Q: What does r2SCAN give for ordered Sn0.25Ge0.25Si0.5O2 in #1?
A: The enthalpy of mixing ΔH_mix from the Cc end members GeSiO4 and SnSiO4 is 4.957 meV per atom.